Calculated properties

1. cubic diamond (C), boron on a lattice site paired with interstitial carbon ($\mathrm{B_{C}}$–$\mathrm{C_{i}}$), charge 0, spin 1/2, about Cs symmetry, nucleus: C with 4 C at 1.35 to 1.54 Å, 1.35 Å from the atom with the most spin: PBEsol on HSE06 geometries isotropic ¹³C hyperfine coupling a -16.5 MHz, axial ¹³C hyperfine coupling b (A∥ = a + 2b) 1.96 MHz, net spin on the atom (in its Voronoi cell) 0.012 electrons
2. bare Co(0001), ordered monolayer of the alcohol C10H5F17O (R-OH → RO* + ½ H2, R = 1H,1H,2H,2H-perfluorodecyl), 2.72 molecules per nm², 1 per cell: rev-vdW-DF2 (remark: this kind of calculation missed its lab check; such changes were mostly too negative) change in work function on coating -0.75 eV